Calculated properties

| Crystal | Symmetry | Case | expt. | Method | Calculated band gap [eV] |
|---|---|---|---|---|---|
| SnGeSi2O8 | C2/m | - | - | DFT (LDA) | 2.9 |
| W2InSi3 | P4mm | - | - | hybrid DFT (HSE06) | 0.0 |
| CdS | P6_3mc | at 3 GPa | CdS (hexagonal (greenockite)) at ambient pressure: band gap = 2.42 eV (direct) | hybrid DFT (HSE06) | 2.3 |
| TiRuIr6 | P4/mmm | - | - | SCAN | 0.0 |
| InNbO4 | I41md | - | - | hybrid DFT (HSE06) | 3.7 |
| BaZnGa | Imm2 | lattice fixed to that of SrZnGa | - | hybrid DFT (HSE06) | 0.0 |
| YHfGa6 | P4/mmm | - | - | MS2 | 0.0 |
| WVTe4 | P-6m2 | - | - | hybrid DFT (HSE06) | 0.4 |